Crystal; Symmetry; Method; Result
AuSb2H4F16; P-1; r²SCAN+rVV10; "magnitude of the Au spin magnetic moment with spin-orbit coupling 0.59 μB; total spin magnetization with SOC 0.95 μB per formula unit"
FeCoIrZn; F-43m; r2SCAN meta-GGA; "magnitude of the Fe spin magnetic moment with spin-orbit coupling 3.10 μB; magnitude of the Co spin magnetic moment with spin-orbit coupling 1.74 μB; magnitude of the Ir spin magnetic moment with spin-orbit coupling 0.40 μB; total spin magnetization with SOC 4.89 μB per formula unit"
Cs2U3OsO12; R-3m; r2SCAN meta-GGA; magnitude of the Os spin magnetic moment with spin-orbit coupling 1.20 μB
HfVInC; P-6m2; r2SCAN meta-GGA; magnitude of the V spin magnetic moment with spin-orbit coupling 0.75 μB
KCuSbCl₆; P1, #1; r²SCAN+rVV10; magnitude of the Cu spin magnetic moment with spin-orbit coupling 0.58 μB
Li₂UPu₃S₆; C2/m, #12; r2SCAN meta-GGA; "magnitude of the U spin magnetic moment with spin-orbit coupling 2.36 μB; magnitude of the Pu spin magnetic moment with spin-orbit coupling 4.71 μB"
MnNi2Pt; I-4m2; r2SCAN meta-GGA; magnitude of the Mn spin magnetic moment with spin-orbit coupling 3.71 μB
Am₂ClF₆; C2/m, #12; r2SCAN meta-GGA; "magnitude of the Am spin magnetic moment with spin-orbit coupling 4.87 μB; total spin magnetization with SOC 10.67 μB per formula unit"
Cs₃Pu₃SbS₈; R3̄m, #166; r²SCAN+rVV10; "magnitude of the Pu spin magnetic moment with spin-orbit coupling 4.32 μB; total spin magnetization with SOC 13.54 μB per formula unit"
TlCoGaF₆; C2, #5; r²SCAN+U; "magnitude of the Co spin magnetic moment with spin-orbit coupling 2.65 μB; total spin magnetization with SOC 3.00 μB per formula unit"
ZrTiTa₂; F4̄3m, #216; r2SCAN meta-GGA; "magnitude of the Zr spin magnetic moment with spin-orbit coupling 0.17 μB; magnitude of the Ti spin magnetic moment with spin-orbit coupling 1.12 μB; total spin magnetization with SOC 1.38 μB per formula unit"
BaPu₂O₄; Fd3̄m, #227; r2SCAN meta-GGA; "magnitude of the Pu spin magnetic moment with spin-orbit coupling 4.23 μB; total spin magnetization with SOC 9.70 μB per formula unit"
AgScUSe₄; Imma, #74; r²SCAN+rVV10; magnitude of the U spin magnetic moment with spin-orbit coupling 1.87 μB
CeSbS; P4/nmm, #129; r²SCAN+rVV10; magnitude of the Ce spin magnetic moment with spin-orbit coupling 0.96 μB
BaPb₂MnSe₄; Cmcm, #63; r²SCAN+rVV10; magnitude of the Mn spin magnetic moment with spin-orbit coupling 4.18 μB
Fe4Ir; I4/m; r2SCAN meta-GGA; "magnitude of the Fe spin magnetic moment with spin-orbit coupling 2.93 μB; magnitude of the Ir spin magnetic moment with spin-orbit coupling 0.75 μB; total spin magnetization with SOC 11.95 μB per formula unit"
BaCrPuN₄; P1̄, #2; r2SCAN meta-GGA; "magnitude of the Pu spin magnetic moment with spin-orbit coupling 3.45 μB; total spin magnetization with SOC 3.85 μB per formula unit"
Ag₃NpSe₄; C2/m, #12; r2SCAN meta-GGA; "magnitude of the Np spin magnetic moment with spin-orbit coupling 2.91 μB; total spin magnetization with SOC 2.76 μB per formula unit"
Na₃Ca₂NpSe₆; C2/m, #12; r²SCAN+rVV10; magnitude of the Np spin magnetic moment with spin-orbit coupling 2.41 μB
NiIr₃; I4/mmm, #139; r2SCAN meta-GGA; "magnitude of the Ni spin magnetic moment with spin-orbit coupling 0.78 μB; total spin magnetization with SOC 1.60 μB per formula unit"
NiRhPt2; I4/mmm; r2SCAN meta-GGA; "magnitude of the Ni spin magnetic moment with spin-orbit coupling 0.94 μB; magnitude of the Rh spin magnetic moment with spin-orbit coupling 0.81 μB; magnitude of the Pt spin magnetic moment with spin-orbit coupling 0.33 μB; total spin magnetization with SOC 2.30 μB per formula unit"
NiTiTeO6; P-31c; r²SCAN+U; magnitude of the Ni spin magnetic moment with spin-orbit coupling 1.75 μB
PuOs₄P₁₂; Im3̄, #204; r2SCAN meta-GGA; "magnitude of the Pu spin magnetic moment with spin-orbit coupling 4.52 μB; total spin magnetization with SOC 4.16 μB per formula unit"
Sc₄HfIn₅; P4/mmm, #123; r2SCAN meta-GGA; magnitude of the Sc spin magnetic moment with spin-orbit coupling 0.42 μB